{"formula": "silicon (Si)", "case": "Co substitutional (Co_Si), total magnetic moment 2 μB for q = -1 and 3 μB for q = -2", "xc": "HSE06", "remark": "such values missed their lab check", "relaxation energy (charge -1, from the geometry of charge -2) [eV]": 0.12, "Huang Rhys factor (charge -1, from the geometry of charge -2)": 6.0, "effective phonon energy (charge -1, along the -1/-2 configuration coordinate) [meV]": 19, "relaxation energy (charge -2, from the geometry of charge -1) [eV]": 0.12, "Huang Rhys factor (charge -2, from the geometry of charge -1)": 6.2, "effective phonon energy (charge -2, along the -1/-2 configuration coordinate) [meV]": 19}
{"formula": "beta-silicon nitride", "case": "substitutional Os impurity at the Si site (Os_Si), total magnetic moment 2 μB for q = +2 and 1 μB for q = +1", "xc": "DD-r²SCAN", "remark": "the spin is unsure; such values missed their lab check", "relaxation energy (charge +2, from the geometry of charge +1) [eV]": 0.57, "Huang Rhys factor (charge +2, from the geometry of charge +1)": 6.9, "effective phonon energy (charge +2, along the +2/+1 configuration coordinate) [meV]": 68, "relaxation energy (charge +1, from the geometry of charge +2) [eV]": 0.59, "Huang Rhys factor (charge +1, from the geometry of charge +2)": 7.0, "effective phonon energy (charge +1, along the +2/+1 configuration coordinate) [meV]": 70}
{"formula": "α-quartz silica", "case": "substitutional P impurity at the O site (P_O), total magnetic moment 0 μB for q = +3 and 1 μB for q = +2", "xc": "DD-r²SCAN", "remark": "it has rearranged away from the named sites; one charge is never the lowest (negative U); a lower electronic state was found; an unsure charge correction; such values missed their lab check", "relaxation energy (charge +3, from the geometry of charge +2) [eV]": 2.15, "relaxation energy (charge +2, from the geometry of charge +3) [eV]": 2.91}
{"formula": "zinc-blende Si0.5Ge0.5", "sg": "F-43m", "case": "substitutional Y impurity at the Si site (Y_Si), alloy with ordered site occupancy, spin-only moment 1 μ_B at charge state 0, 0 μ_B at charge state -1", "xc": "HSE06", "remark": "such values missed their lab check", "relaxation energy (charge 0, from the geometry of charge -1) [eV]": 0.17, "Huang Rhys factor (charge 0, from the geometry of charge -1)": 21, "effective phonon energy (charge 0, along the 0/-1 configuration coordinate) [meV]": 8, "relaxation energy (charge -1, from the geometry of charge 0) [eV]": 0.17, "Huang Rhys factor (charge -1, from the geometry of charge 0)": 15, "effective phonon energy (charge -1, along the 0/-1 configuration coordinate) [meV]": 11}
{"formula": "IGZO (InGaZnO4)", "sg": "P2/m", "case": "missing In atom (v_In), ordered cation arrangement, at the In site with 6 O nearest neighbours, mean distance 2.19 Å, net magnetization 1 μB in charge state 0 and 2 μB in charge state -1, metastable structure in charge state 0", "xc": "HSE06", "remark": "may be a broken-symmetry spin state; one charge is never the lowest (negative U); from an extrapolated curve; such values missed their lab check", "relaxation energy (charge 0, from the geometry of charge -1) [eV]": 1.16, "Huang Rhys factor (charge 0, from the geometry of charge -1)": 39}
{"formula": "4H-SiC", "sg": "P63mc", "case": "Mg on Si's site next to a vacancy of C, on the hexagonal site of C and the quasi-cubic site of Si, net spin 0 μB at charge 0 and 1 μB at charge -1", "xc": "HISS", "remark": "such values missed their lab check", "relaxation energy (charge 0, from the geometry of charge -1) [eV]": 0.54, "Huang Rhys factor (charge 0, from the geometry of charge -1)": 11, "effective phonon energy (charge 0, along the 0/-1 configuration coordinate) [meV]": 43, "relaxation energy (charge -1, from the geometry of charge 0) [eV]": 0.49, "Huang Rhys factor (charge -1, from the geometry of charge 0)": 10, "effective phonon energy (charge -1, along the 0/-1 configuration coordinate) [meV]": 41}
{"formula": "bixbyite In2O3", "sg": "Ia-3", "case": "vacancy of In, on the In site with 6 O neighbours at a mean 2.18 Å, net spin 1 μB at charge -2 and 0 μB at charge -3, in a metastable form at charge -2", "xc": "HSE06", "remark": "one charge is never the lowest (negative U); such values missed their lab check", "relaxation energy (charge -2, from the geometry of charge -3) [eV]": 0.87, "Huang Rhys factor (charge -2, from the geometry of charge -3)": 27, "effective phonon energy (charge -2, along the -2/-3 configuration coordinate) [meV]": 28, "relaxation energy (charge -3, from the geometry of charge -2) [eV]": 1.16, "Huang Rhys factor (charge -3, from the geometry of charge -2)": 32, "effective phonon energy (charge -3, along the -2/-3 configuration coordinate) [meV]": 32}
{"formula": "baddeleyite-type hafnium oxide", "case": "substitutional Na impurity at the Hf site (Na_Hf), total magnetic moment 1 μB for q = -2 and 0 μB for q = -3", "xc": "HISS", "remark": "one charge is never the lowest (negative U); such values missed their lab check", "relaxation energy (charge -2, from the geometry of charge -3) [eV]": 1.53, "Huang Rhys factor (charge -2, from the geometry of charge -3)": 45, "effective phonon energy (charge -2, along the -2/-3 configuration coordinate) [meV]": 30, "relaxation energy (charge -3, from the geometry of charge -2) [eV]": 1.76, "Huang Rhys factor (charge -3, from the geometry of charge -2)": 50, "effective phonon energy (charge -3, along the -2/-3 configuration coordinate) [meV]": 31}
{"formula": "corundum (alumina)", "case": "O self-interstitial (O_i), total magnetic moment 0 μB for q = 0 and 1 μB for q = -1", "xc": "DD-r²SCAN", "remark": "a lower electronic state was found; one charge is never the lowest (negative U); from an extrapolated curve; such values missed their lab check", "relaxation energy (charge -1, from the geometry of charge 0) [eV]": 4.97, "Huang Rhys factor (charge -1, from the geometry of charge 0)": 73}
{"formula": "monoclinic gallium oxide", "case": "C interstitial (C_i), M_tot = 1 μ_B at q = +1, M_tot = 0 μ_B at q = 0, metastable state at q = +1", "xc": "r2SCAN", "remark": "one charge is never the lowest (negative U); such values missed their lab check", "relaxation energy (charge +1, from the geometry of charge 0) [eV]": 1.09, "Huang Rhys factor (charge +1, from the geometry of charge 0)": 26, "effective phonon energy (charge +1, along the +1/0 configuration coordinate) [meV]": 36, "relaxation energy (charge 0, from the geometry of charge +1) [eV]": 1.16, "Huang Rhys factor (charge 0, from the geometry of charge +1)": 25, "effective phonon energy (charge 0, along the +1/0 configuration coordinate) [meV]": 41}
{"formula": "hexagonal lanthanum oxide", "sg": "P-3m1", "case": "missing O atom (v_O), O site surrounded by 6 La atoms averaging 2.73 Å away, m_tot(q = 0) = 0 μB, m_tot(q = -1) = 1 μB", "xc": "HISS", "remark": "one charge is never the lowest (negative U); such values missed their lab check", "relaxation energy (charge 0, from the geometry of charge -1) [eV]": 1.05, "Huang Rhys factor (charge 0, from the geometry of charge -1)": 30, "effective phonon energy (charge 0, along the 0/-1 configuration coordinate) [meV]": 29, "effective phonon energy (charge -1, along the 0/-1 configuration coordinate) [meV]": 28}
{"formula": "gallium nitride (GaN)", "case": "W interstitial (W_i), total magnetic moment 1 μB for q = +1 and 0 μB for q = 0", "xc": "HISS", "remark": "the same atoms are lower as another defect; such values missed their lab check", "relaxation energy (charge +1, from the geometry of charge 0) [eV]": 0.54, "Huang Rhys factor (charge +1, from the geometry of charge 0)": 16, "effective phonon energy (charge +1, along the +1/0 configuration coordinate) [meV]": 28, "relaxation energy (charge 0, from the geometry of charge +1) [eV]": 0.56, "Huang Rhys factor (charge 0, from the geometry of charge +1)": 16, "effective phonon energy (charge 0, along the +1/0 configuration coordinate) [meV]": 28}
{"formula": "zinc oxide (ZnO)", "case": "vacancy–H defect pair (v_O–H_i), M_tot = 0 μ_B at q = +3, M_tot = 1 μ_B at q = +2, metastable state at q = +3", "xc": "HISS", "remark": "one charge is never the lowest (negative U); the pair isn't bound at some charges; such values missed their lab check", "relaxation energy (charge +3, from the geometry of charge +2) [eV]": 1.36}
{"formula": "baddeleyite (zirconia)", "case": "substitutional W impurity at the Zr site (W_Zr), total magnetic moment 2 μB for q = 0 and 3 μB for q = -1", "xc": "HISS", "remark": "from an extrapolated curve; such values missed their lab check", "relaxation energy (charge -1, from the geometry of charge 0) [eV]": 1.47, "Huang Rhys factor (charge -1, from the geometry of charge 0)": 47}
{"formula": "zinc-blende GaP", "sg": "F-43m", "case": "substitutional Tc on the Ga site, net magnetization 0 μB (q = 0), 1 μB (q = -1)", "xc": "DD-r²SCAN", "remark": "such values missed their lab check", "relaxation energy (charge 0, from the geometry of charge -1) [eV]": 0.18, "Huang Rhys factor (charge 0, from the geometry of charge -1)": 8.8, "effective phonon energy (charge 0, along the 0/-1 configuration coordinate) [meV]": 19, "relaxation energy (charge -1, from the geometry of charge 0) [eV]": 0.18, "Huang Rhys factor (charge -1, from the geometry of charge 0)": 8.6, "effective phonon energy (charge -1, along the 0/-1 configuration coordinate) [meV]": 19}
{"formula": "alpha-molybdenum ditelluride", "case": "substitutional Sb impurity at the Mo site (Sb_Mo)", "xc": "HSE06", "remark": "unreliable, as a larger cell changes the relaxation energy greatly; this method missed its lab check on levels", "relaxation energy (electron capture at charge 0) [eV]": 0.06}
{"formula": "magnesium oxide (MgO)", "case": "substitutional P impurity at the O site (P_O), total magnetic moment 1 μB for q = +2 and 2 μB for q = +1", "xc": "HISS", "remark": "one charge is never the lowest (negative U); a lower electronic state was found; such values missed their lab check", "relaxation energy (charge +2, from the geometry of charge +1) [eV]": 2.07, "relaxation energy (charge +1, from the geometry of charge +2) [eV]": 3.60}